intermetallic Au2Ag3In2 (space group C2/m), copper atom occupying a silver lattice site (next to 5 Ag, 4 Au and 3 In), substituted fraction x = 1/12 | PET-OMat-S (machine-learned potential) | substitutional energy 0.25 eV
TaMoSSe3 (space group P3m1), antimony atom occupying a sulfur lattice site (next to 3 Mo), substituted fraction x = 1/6 | HSE06+D3(BJ) | substitutional energy 2.32 eV
barium strontium rhodium germanide BaSrRhGe (space group R3m), magnesium atom occupying a strontium lattice site, substituted fraction x = 1/7 | HSE | substitutional energy 0.59 eV
Sr3Cu2O5 (space group Immm), F substituting for O (site 2 of 3), 1 in 25 | LDA (remark: doubtful: it includes the strain energy of another functional's geometry) | substitutional energy -1.61 eV
orthorhombic cadmium diphosphide, lithium atom occupying a cadmium lattice site, substituted fraction x = 1/8 | r²SCAN | substitutional energy 0.21 eV
Sr2Ag3AlSn4 (space group C222), K substituting for Sr, 1 in 6 | MACE-MPA-0 (machine-learned potential) | substitutional energy 1.15 eV
intermetallic Pt2NiAl3 (space group P-4m2), gallium atom occupying a platinum lattice site, substituted fraction x = 1/8 | GGA-PBEsol | substitutional energy 1.81 eV
1T-tantalum disulfide, nickel atom occupying a tantalum lattice site, substituted fraction x = 1/9 | PET-OMat-S (machine-learned potential) (remark: doubtful: it includes the strain energy of another functional's geometry) | substitutional energy 2.60 eV
Cr (space group Pm-3n), Ta substituting for Cr (14-fold site), 1 in 32 | r²SCAN | substitutional energy 0.59 eV
2Ha-tantalum diselenide, antimony atom occupying a tantalum lattice site, substituted fraction x = 1/8 | mBEEF (remark: doubtful: it includes the strain energy of another functional's geometry) | substitutional energy 3.19 eV
Ni2In3 (space group P-3m1), Ta substituting for Ni, 1 in 12 | LDA (remark: doubtful: it includes the strain energy of another functional's geometry) | substitutional energy 2.39 eV
Sr2MgGa3Al4 (space group C222), Si substituting for Ga (5-fold site), 1 in 9 | r2SCAN+D3(BJ) | substitutional energy 0.41 eV
D022 TaAl3 (space group I4/mmm), In substituting for Ta, 1 in 9 | GGA-PBEsol | substitutional energy 3.11 eV
Ag2HgSiS2Se2 (space group Fmm2), tellurium atom occupying a sulfur lattice site, substituted fraction x = 1/8 | GGA-PBEsol | substitutional energy 0.66 eV
tin disulfide (SnS2), antimony atom occupying a sulfur lattice site in a sheet, substituted fraction x = 1/24 | r²SCAN | substitutional energy 2.49 eV
ZrNb3V8 (space group P3m1), Fe substituting for V (site 2 of 4), 1 in 24 | LDA (remark: doubtful: it includes the strain energy of another functional's geometry) | substitutional energy -0.93 eV
hafnium platinum sulfide HfPt3S8 (space group C2/m), bismuth atom occupying a platinum lattice site (site 2 of 2), substituted fraction x = 1/9 | r2SCAN+D3(BJ) | substitutional energy 1.16 eV
Mg2AgF5 (space group Cmcm), Br substituting for F (site 3 of 3), 1 in 30 | GGA-PBEsol | substitutional energy 2.85 eV
WMo4Ge10 (space group Fmmm), As substituting for Ge (next to 5 Ge, 2 Mo and 3 W), 1 in 30 | MACE-MPA-0 (machine-learned potential) | substitutional energy 0.37 eV
L12 TaCo3, arsenic atom occupying a tantalum lattice site, substituted fraction x = 1/8 | mBEEF (remark: doubtful: it includes the strain energy of another functional's geometry) | substitutional energy 1.07 eV
Al2B4N5As (space group R3), cadmium atom occupying an aluminum lattice site (site 2 of 2), substituted fraction x = 1/8 | HSE (remark: doubtful: it includes the strain energy of another functional's geometry) | substitutional energy 6.17 eV
intermetallic Sr5Bi3 (space group P6_3/mcm), lead atom occupying a bismuth lattice site, substituted fraction x = 1/12 | GGA-PBEsol | substitutional energy 0.87 eV
HfMoO4 (space group I41/amd), Bi substituting for Mo, 1 in 4 | SOGGA (remark: doubtful: it includes the strain energy of another functional's geometry) | substitutional energy 1.54 eV
Ga2Se2Te (space group I4_1md), chlorine atom occupying a selenium lattice site, substituted fraction x = 1/12 | MS0 (remark: doubtful: it includes the strain energy of another functional's geometry) | substitutional energy 0.85 eV